DFT results

compound & case & theory & remark & result \\
\hline
Cu on the Al site at the Σ11 (113)[1$\bar{1}$0] symmetric tilt grain boundary in L1_2 Al$_3$Sc & substituting for Al 3.8 Å from the boundary plane, one solute atom per 1.11 nm² & r²SCAN & not checked against measurements & segregation energy from substitutional solution in the Al$_3$Sc bulk (negative when the solute is bound) 0.17 eV \\
Al replacing Sc at the coincidence heterointerface of Al$_3$Sc(111) and the N-terminated (111) face of TiN & one antisite atom per 0.87 nm², matched at 1:4 surface cells, rotated by 0°, TiN strained by -3.4% and -3.4% & r²SCAN & not checked against measurements; an idealized interface, with no sites tried inside the TiN & ΔE$_{seg}$ for the lowest-energy segregation site, bulk Al$_3$Sc substitutional reference (negative = attractive) -1.22 eV \\